[HISS] baddeleyite-type HfO2, interstitial B, net magnetization 1 μB (q = -2), 0 μB (q = -3), metastable geometry for q = -2 (remark: one charge is never the lowest (negative U); the host also self-traps holes; such values missed their lab check): vertical emission energy for radiative capture of a hole by the defect in charge state -3 = 4.24 eV, vertical hole photoionization energy of the defect in charge state -2 = 6.17 eV
[HISS] alpha-quartz SiO2, complex formed by a substitutional As impurity at the Si site and a vacant O site, net magnetization 0 μB (q = +1), 1 μB (q = 0), metastable geometry for q = +1 (remark: such values missed their lab check): vertical photoluminescence energy for electron capture at charge +1 = 1.38 eV, vertical photoionisation energy for electron release from charge state 0 = 5.66 eV, vertical emission energy for radiative capture of a hole by the defect in charge state 0 = 3.31 eV, vertical hole photoionization energy of the defect in charge state +1 = 7.60 eV
[r2SCAN] α-GaN, complex formed by a substitutional Sc impurity at the Ga site and a vacant Ga site, net magnetization 2 μB (q = +1), 3 μB (q = 0) (remark: may be a broken-symmetry spin state; the spin is unsure; the pair isn't bound at some charges; one charge would lose its carrier to a band; such energies were too low in their lab check): vertical photoluminescence energy for electron capture at charge +1 = 2.12 eV, vertical hole photoionization energy of the defect in charge state +1 = 0.24 eV
[HISS] β-Si3N4, nitrogen–silicon divacancy, N site surrounded by 3 Si atoms averaging 1.73 Å away, m_tot(q = -2) = 1 μB, m_tot(q = -3) = 0 μB (remark: one charge is never the lowest (negative U); such values missed their lab check): vertical photoluminescence energy for electron capture at charge -2 = 2.67 eV, vertical photoionisation energy for electron release from charge state -3 = 4.63 eV, vertical emission energy for radiative capture of a hole by the defect in charge state -3 = 1.99 eV, vertical hole photoionization energy of the defect in charge state -2 = 3.96 eV
[HISS] diamond cubic Si (Fd-3m), Ge on Si's site next to interstitial H, net spin 0 μB at charge +1 and 1 μB at charge 0 (remark: one charge is never the lowest (negative U); such values missed their lab check): vertical photoluminescence energy for electron capture at charge +1 = 0.15 eV, vertical photoionisation energy for electron release from charge state 0 = 0.26 eV, vertical emission energy for radiative capture of a hole by the defect in charge state 0 = 1.16 eV, vertical hole photoionization energy of the defect in charge state +1 = 1.27 eV